Al2O3(1-102) (α phase, hydroxylated, terminal OH: 4.1 nm⁻², bridging OH: 4.1 nm⁻²), C atom (bonded to 2 O and C, and to O of the surface) of intact adsorbed acetic acid, surface coverage 0.82 nm⁻² / r2SCAN+rVV10 (remark: a bond of the surface opens) / length of the shortest carbon–oxygen bond 1.34 angstrom / longest C-O bond distance 1.51 angstrom / internuclear distance of the carbon-carbon bond 1.52 angstrom / bond length between adsorbate C and surface O 1.42 angstrom / vertical distance above the highest heavy atom of the adsorbate-free surface -0.1 angstrom